Calculated properties

Task: estimate the HSE06 result for garnet-type Y2Sr3Ge3O12.
Answer: calculated Eg (direct) 5.05 eV and calculated band gap with SOC 5.05 eV

Q: What does HSE06 give for Bi4Rh3IrS4 (space group R3)?
A: The calculated Eg (direct) is 1.37 eV and the calculated band gap with SOC is 0.62 eV.

Task: estimate the HSE06 result for Nb2NdO6F (space group Imma) (remark: 4f levels left out).
Answer: calculated Eg (direct) 4.21 eV and calculated band gap with SOC 3.97 eV

Task: estimate the HSE06 result for NbTiBiO6 (space group Pna2_1).
Answer: calculated Eg (direct) 3.68 eV and calculated band gap with SOC 3.55 eV